{"compound": "amorphous HfO2 with 6.7 OH per nm²", "system": "H2O adsorbed on a full inhibitor layer of 1-octanethiol (bound by OctSH + OH* → C8H17S* + H2O; 4.2 per nm²), 1.19 nm² cell, gas at 10 Pa", "method": "transition-state theory on rev-vdW-DF2//r²SCAN+rVV10", "remark": "r2SCAN+rVV10 missed its lab check on layers' densities and losses; one patch of a glass that a learned potential made", "log10(equilibrium coverage) of the molecularly adsorbed species at 250 °C, as a fraction of sites and with reactions neglected": -3.5}
{"compound": "hydroxylated hexagonal La2O3(0001), with 10.0 OH per nm²", "system": "bis(ethylcyclopentadienyl)ruthenium adsorbed on a full inhibitor layer of aniline (bound by aniline + OH* → C6H6N* + H2O; 3.3 per nm²), 1.20 nm² cell, gas at 10 Pa", "method": "transition-state theory on HSE06-D3(BJ)//r²SCAN+rVV10", "remark": "not checked against measurements; the slab has a lower form; the surface has many forms, and lower ones may exist; with estimated vibrations", "log10(equilibrium coverage) of the molecularly adsorbed species at 250 °C, as a fraction of sites and with reactions neglected": -6.9}
{"compound": "clean (111) surface of copper", "system": "tricarbonyl(trimethylenemethane)ruthenium adsorbed on a full inhibitor layer of acetylacetone (enol) (bound by Hacac → C5H7O2* + ½ H2; 2.7 per nm²), less one molecule per cell,, 1.48 nm² cell, gas at 10 Pa", "method": "transition-state theory on optB88-vdW//r²SCAN+rVV10", "remark": "not checked against measurements; the inhibitors move aside, over an unknown barrier; with estimated vibrations", "log10(equilibrium coverage) of the molecularly adsorbed species at 250 °C, as a fraction of sites and with reactions neglected": -8.3}
{"compound": "bare TiN(100)", "system": "tricarbonyl(trimethylenemethane)ruthenium adsorbed on a full inhibitor layer of 1-octanethiol (bound by OctSH → C8H17S* + ½ H2; 5.6 per nm²), 1.78 nm² cell, gas at 10 Pa", "method": "transition-state theory on r²SCAN+rVV10", "remark": "not checked against measurements; with estimated vibrations", "log10(equilibrium coverage) of the molecularly adsorbed species at 250 °C, as a fraction of sites and with reactions neglected": -11.5}
{"compound": "W(110) with a (2×1) overlayer of 0.5 ML O in threefold hollow sites", "system": "tetrakis(dimethylamido)hafnium adsorbed on a full inhibitor layer of butanethiol (bound by BuSH → C4H9S* + ½ H2; 5.3 per nm²), less one molecule per cell,, 1.70 nm² cell, gas at 10 Pa", "method": "transition-state theory on rev-vdW-DF2//r²SCAN+rVV10", "remark": "not checked against measurements; the reference layer relaxed to a lower form; with estimated vibrations", "log10(equilibrium coverage) of the molecularly adsorbed species at 250 °C, as a fraction of sites and with reactions neglected": -11.0}
{"compound": "amorphous SiO2 surface bearing 4.1 OH groups per nm²", "system": "HfCl4 adsorbed on a full inhibitor layer of (dimethylamino)dimethyl(octyl)silane (bound by SiMe2(nOct)(NMe2) + H* → SiC10H23* + C2H7N; 2.8 per nm²), less one molecule per cell,, 1.45 nm² cell, gas at 10 Pa", "method": "transition-state theory on HSE06-D3(BJ)//r²SCAN+rVV10", "remark": "not checked against measurements; one patch of a glass that a learned potential made; the reference layer relaxed to a lower form; the slab has a lower form; with estimated vibrations", "log10(equilibrium coverage) of the molecularly adsorbed species at 250 °C, as a fraction of sites and with reactions neglected": -3.1}
{"compound": "amorphous Al2O3 surface bearing 7.2 OH groups per nm²", "system": "WOCl4 adsorbed on a full inhibitor layer of aniline (bound by aniline + OH* → C6H6N* + H2O; 4.5 per nm²), 1.11 nm² cell, gas at 10 Pa", "method": "transition-state theory on optB88-vdW//r²SCAN+rVV10", "remark": "not checked against measurements; one patch of a glass that a learned potential made; the slab has a lower form; with estimated vibrations", "log10(equilibrium coverage) of the molecularly adsorbed species at 400 °C, as a fraction of sites and with reactions neglected": -8.7}
{"compound": "amorphous InGaZnO4 surface bearing 6.9 OH groups per nm²", "system": "(1-ethyl-1,4-cyclohexadiene)(ethylbenzene)ruthenium adsorbed, 1.16 nm² cell, gas at 10 Pa", "method": "transition-state theory on HSE06-D3(BJ)//r²SCAN+rVV10", "remark": "not checked against measurements; crowded by its periodic images; one patch of a glass that a learned potential made; the slab has a lower form", "log10(equilibrium coverage) of the molecularly adsorbed species at 250 °C, as a fraction of sites and with reactions neglected": -2.5}
{"compound": "bare TaN(100), cubic phase, distorted", "system": "MoCl5 adsorbed on a full inhibitor layer of butylphosphonic acid (bound by BuPO3H2 → PC4H10O3* + ½ H2; 5.2 per nm²), 1.54 nm² cell, gas at 10 Pa", "method": "transition-state theory on optB88-vdW//r²SCAN+rVV10", "remark": "not checked against measurements; each molecule is taken to wait as the bound ion; its electronic state is in doubt; the adsorbed precursor is ionized, so this holds only at about one per cell; the ideal slab's distortion is peculiar to this cell; with estimated vibrations", "log10(equilibrium coverage) of the molecularly adsorbed species at 400 °C, as a fraction of sites and with reactions neglected": 0.0}
{"compound": "Si0.5Ge0.5(100) surface in which each Si–Ge dimer has OH on Si and H on Ge, with the OH alternating between the two sides of the row", "system": "tricarbonyl(trimethylenemethane)ruthenium adsorbed on a full inhibitor layer of (dimethylamino)trimethylsilane (bound by SiMe3(NMe2) + H* → SiC3H9* + C2H7N; 3.3 per nm²), 1.22 nm² cell, gas at 10 Pa", "method": "transition-state theory on ωB97M-V//r²SCAN+rVV10", "remark": "not checked against measurements; one random arrangement of the alloy; with estimated vibrations", "log10(equilibrium coverage) of the molecularly adsorbed species at 250 °C, as a fraction of sites and with reactions neglected": -9.4}
{"compound": "Si(100) (2×1) reconstructed surface with every dimer atom capped by one H", "system": "bis(acetylacetonato)dioxomolybdenum adsorbed, 2.36 nm² cell, gas at 10 Pa", "method": "transition-state theory on optB88-vdW//r²SCAN+rVV10", "remark": "not checked against measurements", "log10(equilibrium coverage) of the molecularly adsorbed species at 250 °C, as a fraction of sites and with reactions neglected": -5.0}
{"compound": "bare Ru(0001)", "system": "H2 adsorbed on a full inhibitor layer of (diethylamino)trimethylsilane (bound by SiMe3(NEt2) → SiC7H18N* + ½ H2; 1.9 per nm²), 1.57 nm² cell, gas at 10 Pa", "method": "transition-state theory on rev-vdW-DF2//r²SCAN+rVV10", "remark": "r2SCAN+rVV10 missed its lab check on layers' densities and losses; includes a rearrangement of the surface; the adsorbed molecule has a nearly broken bond", "log10(equilibrium coverage) of the molecularly adsorbed species at 250 °C, as a fraction of sites and with reactions neglected": -10.2}
{"compound": "Mo(110), with half a layer of O in threefold hollows (2×1)", "system": "tetrakis(dimethylamido)hafnium adsorbed on a full inhibitor layer of butanethiol (bound by BuSH → C4H9S* + ½ H2; 5.0 per nm²), 1.82 nm² cell, gas at 10 Pa", "method": "transition-state theory on rev-vdW-DF2//r²SCAN+rVV10", "remark": "not checked against measurements; with estimated vibrations", "log10(equilibrium coverage) of the molecularly adsorbed species at 250 °C, as a fraction of sites and with reactions neglected": -10.3}
{"compound": "amorphous Ta2O5 (4.7 OH nm⁻²) after the ligand exchange O-H* + RuCp2 → O-Ru(C5H5)* + CpH", "system": "H2 adsorbed, 1.27 nm² cell, gas at 10 Pa", "method": "transition-state theory on optB88-vdW//r²SCAN+rVV10", "remark": "not checked against measurements; a bond of the adsorbed molecule is much longer than in the gas; one patch of a glass that a learned potential made; the reference surface relaxed to a lower form; the slab has a lower form", "log10(equilibrium coverage) of the molecularly adsorbed species at 250 °C, as a fraction of sites and with reactions neglected": -7.5}
{"compound": "clean (111) surface of platinum", "system": "bis(acetylacetonato)dioxomolybdenum adsorbed, 1.67 nm² cell, gas at 10 Pa", "method": "transition-state theory on rev-vdW-DF2//r²SCAN+rVV10", "remark": "this method missed its lab check on desorption; its electronic state is in doubt", "log10(equilibrium coverage) of the molecularly adsorbed species at 250 °C, as a fraction of sites and with reactions neglected": -2.5}
{"compound": "pristine C54-TiSi2(001)", "system": "H2O adsorbed on a full inhibitor layer of pyridine (bound by pyridine → C5H4N* + H*; 3.8 per nm²), 1.57 nm² cell, gas at 10 Pa", "method": "transition-state theory on rev-vdW-DF2//r²SCAN+rVV10", "remark": "r2SCAN+rVV10 missed its lab check on layers' densities and losses; the slab has a lower form", "log10(equilibrium coverage) of the molecularly adsorbed species at 250 °C, as a fraction of sites and with reactions neglected": -8.7}